First-principles data

Compound	Space group	Case	Method	Remark	Result
single Ga_ad on bare, dimerized Si(100) (buckled, p(2×2))	-	-	transition-state theory on HSE06//r²SCAN+rVV10 with r²SCAN+rVV10's prefactor	the same calculation in r2SCAN+rVV10 missed its lab check on barriers; may depend on the cell and k-mesh	jump rate per path along the easiest diffusion direction at 25 °C 3.8e+06 s⁻¹; jump rate per path along the easiest diffusion direction at 100 °C 6.3e+07 s⁻¹; jump rate per path along the easiest diffusion direction at 250 °C 1.5e+09 s⁻¹; jump rate per path along the easiest diffusion direction at 400 °C 8.9e+09 s⁻¹
Ti(NMe2)4 adsorbed on hydroxylated anatase TiO2(001), with 4.7 terminal OH per nm²	-	coverage 0.78 per nm², intact	r²SCAN+rVV10	the real surface's reconstruction is left out; at best metastable, as a reacted form is lower in r2SCAN+rVV10	total Bader charge summed over the adsorbate atoms, net of nuclear charge 0.30 e; change in vacuum level on adsorption -1.36 eV
aqueous ligand substitution [WO₂Cl(OH)(H₂O)₂] + H⁺ + Cl⁻ → [WO₂Cl₂(H₂O)₂] + H₂O	-	-	ωB97M-V/C-PCM//B3LYP-D4 with no outer waters and a literature proton hydration energy	not checked against measurements, and ωB97M-V/SMD's mean absolute error on binding constants is 8.1 log units	log Keq at 25 °C -2.8
an O vacancy near the interface of SiO2 on Si(111)	-	3.8 Å into the amorphous SiO2 from interface 2, at a site bonded to 2 Si, Fermi level at the VBM of Si, against O2 molecules	HISS	one site in one model; not checked against measurements	E^f (q = +2) 7.34 eV; E^f (q = +1) 7.82 eV; E^f (q = 0) 6.48 eV
bare Cu2O(111)	-	ordered monolayer of the sulfonic acid C18H38O3S (R-SO3H → RSO3* + H*, R = octadecyl, H* on a surface anion), 4.84 molecules per nm², 3 per cell	rev-vdW-DF2	this kind of calculation missed its lab check; such tilts were far too large; a non-stoichiometric surface may be more stable; not every molecule is bonded to the surface; protons moved, so the layer isn't quite the equation's product; includes a rearrangement of the surface	mean chain tilt from the substrate normal 32 °
the gas-phase reaction AuMe(PF3) → AuMe + PF3	-	-	a collision-limit estimate on r²SCAN-D4//PBE0-D3(BJ)	not checked against measurements	upper-limit estimate of log10(k∞ / s⁻¹) at T = 200 °C 0.7; upper-limit estimate of log10(k∞ / s⁻¹) at T = 300 °C 3.7; upper-limit estimate of log10(k∞ / s⁻¹) at T = 400 °C 5.8
SiHCl adsorbed on Co(0001)	-	-	rev-vdW-DF2	some starts fell apart, so it may be short-lived	q_Bader(ads) 0.08 e; work function shift on adsorption at 1 adsorbate per 0.85 nm² -0.10 eV; highest unscaled harmonic adsorbate frequency ω_max 2104 cm-1
orthorhombic dinickel silicide	No. 62	substitutional Ni on the Si sublattice paired with a single Si vacancy	r²SCAN + transition-state theory with r²SCAN vibrations	this method missed its lab check on diffusion in compounds; uses lower magnetic states in which it wasn't relaxed	log10(D_defect,b / cm² s⁻¹) at 300 °C -13.1
FCC Cu (111)/C40 TaSi₂ (0001) heterostructure	-	stacking from bottom to top, 13:4 coincidence cell, strain ≤ 2.4%, close-packed rows rotated by 14° from one crystal to the next	RPBE	the same calculation in r2SCAN missed its lab check; an idealized interface	work of adhesion between lower copper and upper TaSi₂ 2.20 J/m²
Pt	Fm-3m	Hf on Pt's site at the coherent twin boundary on (111)	r2SCAN meta-GGA	this method missed its lab check	change in fault energy per 1% of sites, estimated for a dilute random solid solution -5.6 mJ/m²
B2 ruthenium monoaluminide	No. 221	silver at the ruthenium position	RPBE	not checked against measurements	relaxation volume ΔV_rel 4.1 Å³; biaxial strain coefficient of the formation energy, (001) plane, tensile strain positive -52 meV/%; strain derivative of the defect formation energy under uniaxial tension along [100] -18 meV/%
single Mo adatom on the Mo/Cu(100) surface alloy with 25% Mo in the top layer	-	-	transition-state theory on RPBE with PBEsol's prefactor	not checked against measurements; the added element's arrangement is assumed; the prefactor is assumed, and may be tenfold off	kex per path, adatom ↔ surface atom (T = 25 °C) 8e+08 s⁻¹; kex per path, adatom ↔ surface atom (T = 100 °C) 4.8e+09 s⁻¹; kex per path, adatom ↔ surface atom (T = 250 °C) 3.8e+10 s⁻¹; kex per path, adatom ↔ surface atom (T = 400 °C) 1.2e+11 s⁻¹
cubic iridium	No. 225	Sb_Ir at the (111) intrinsic stacking fault	r2SCAN meta-GGA	this method missed its lab check	change in fault energy per 1% of sites, estimated for a dilute random solid solution -17.7 mJ/m²
transition state in the aqueous oxidation of the Si-Si bond of SiH2(SiH3)-SiH3 (a cluster model of silicon) by H2O2 with HCl	-	3 further explicit waters, etchant at 1 mol/L, its parts already together, one-step oxidation; at this point: 2 Si-O bonds form, Si-Si breaks, O-O breaks and H transfer	ωB97M-V/SMD//B3LYP-D4	-	WBI of the Si–Si bond to the leaving group 0.77; central Si atomic charge (IAO) 0.24 e; q_IAO(leaving Si) 0.54 e; Wiberg bond index of the forming Si–O bond 0.15
a-SiO₂ with an OH site density of 4.1 sites/nm²	-	Mo(CO)6 adsorbed on a full inhibitor layer of methanesulfonic acid (bound by MeSO3H + OH* → CH3SO3* + H2O; 3.4 per nm²), cell footprint 1.45 nm²	transition-state theory on r²SCAN+rVV10	not checked against measurements; one patch of a glass that a learned potential made; the slab has a lower form; with estimated vibrations	Arrhenius E_des for intact molecular desorption at 250 °C 0.51 eV; log₁₀ of the Arrhenius prefactor for desorption of the intact molecule, in s⁻¹, at 250 °C 16.4; log10 of the first-order rate constant for molecular desorption in s⁻¹ at 150 °C 10.3; log10 of the first-order rate constant for molecular desorption in s⁻¹ at 250 °C 11.5; log10 of the first-order rate constant for molecular desorption in s⁻¹ at 350 °C 12.3
O vacancy near the monoclinic-HfO₂(001)/amorphous-SiO₂ interface	-	2.5 Å into the monoclinic HfO2 from interface 1, total charge +1, reaction: H in the O vacancy → the vacancy + H on a nearby anion	r2SCAN meta-GGA	one path at one site in one model; only H's modes are counted; not checked against measurements	change in forward barrier height due to zero-point energy, for hydrogen 0.002 eV; zero-point energy contribution to the forward reaction barrier for deuterium 0.001 eV; zero-point vibrational energy correction to the reverse activation barrier, ordinary hydrogen (¹H) -0.110 eV; ΔZPE of the reverse barrier with deuterium -0.078 eV; zero-point energy of the products minus that of the reactants, with hydrogen 0.112 eV; difference in zero-point energy between products and reactants, with deuterium 0.079 eV
gaseous Hf(CH2tBu)Cl3	-	name: trichloro(neopentyl)hafnium	ωB97M-V//ωB97X-D3(BJ)	not checked against measurements	vertical ionisation energy (VIE) 9.72 eV; adiabatic ionisation energy to the rearranged cation 8.81 eV; vertical electron affinity 0.28 eV; EA_adiab 0.81 eV; vertical detachment energy of the anion 1.81 eV
monoclinic hafnium zirconate	No. 4	boron at the oxygen position, ordered alloy, Wyckoff position 2a, neighbors: 2 Zr + 1 Hf + 1 O, mean distance 2.21 Å	r²SCAN with HSE06 band edges	a charge may not be stable; the host's gap may be too narrow	(2+/3+) charge transition level above the VBM 3.62 eV; (2+/3+) charge transition level below the CBM 2.09 eV; (+/2+) charge transition level above the VBM 3.73 eV; (+/2+) charge transition level below the CBM 1.98 eV; (0/+) charge transition level above the VBM 3.95 eV; donor ionization energy (0/+) 1.76 eV
gaseous BCl(OiPr)	-	name: chloro(isopropoxo)boron	B2GP-PLYP-D3(BJ)//ωB97X-D3(BJ)	not checked against measurements	vertical ionisation energy (VIE) 8.08 eV; adiabatic ionization energy 6.20 eV; vertical electron affinity 0.31 eV; adiabatic electron affinity (AEA) with the anion as a loose complex of fragments 1.09 eV; VDE (fragmented anion, loosely held together) 4.31 eV
a-SiN:H ([H] = 20 at.%, cell composition Si₄₄N₆₂H₂₆)	-	reaction Si-H + HBr → Si-Br + H2 of one molecule with one Si-H bond, scissile bond 1.48 Å, one site picked for low product energy, Si reaction center bound to 1 H and 3 N, departing H bound to 1 Si	r²SCAN+rVV10	this method missed its lab check on reaction energies; the glass is a bond-switching model	reaction energy ΔE (from the isolated molecule and bare glass, byproduct released as gas, negative if favorable) -1.20 eV
amorphous InGaZnO₄ with a low mass density of 5.24 g cm⁻³	-	Ga atom (bonded to 4 O at 1.80 to 1.94 Å), defect-free, melt-quenched sample 2	LAK on r²SCAN geometries	such values missed their lab check; a learned potential made the glass; the sign means little, as η is near 1	⁷¹Ga QCC (C_Q) 20.6 MHz
two-atom system of uncharged Ag and Hf in free space	-	lowest-lying state found, unrestricted orbitals	scalar-relativistic ωB97M-V	unlike r2SCAN's	2M_S at R = 0.7 Å 3; 2M_S at R = 1.8 Å 1; 2M_S at R = 2 Å 1; 2M_S at R = 2.2 Å 1
amorphous Ga-Zn oxide (Ga:Zn = 1:2)	-	Ga atom (bonded to 4 O; 3.27 Å from the defect) at interstitial H (charge +1; as a hydroxyl; nearest metals Zn at 2.3 Å, Ga at 2.4 Å, Ga at 2.8 Å, Zn at 3.0 Å and Zn at 3.1 Å)	HSE06 on r²SCAN geometries	such values missed their lab check; a learned potential made the glass; includes a lasting rearrangement of the glass	⁷¹Ga QCC (C_Q) -21.3 MHz
amorphous InGaZnO_x (In/Ga/Zn molar ratio 4/1/1)	-	O atom (bonded to 2 In and 2 Zn; 3.71 Å from the defect) at interstitial H (charge -1; as H on metal; nearest metals Zn at 1.8 Å, In at 1.8 Å, In at 2.8 Å, Ga at 2.9 Å and In at 3.0 Å)	r2SCAN meta-GGA	such values missed their lab check; a learned potential made the glass; usually not the lowest form at this charge	NQCC C_Q for ¹⁷O 2.75 MHz; asymmetry ηQ of the quadrupole coupling tensor 0.51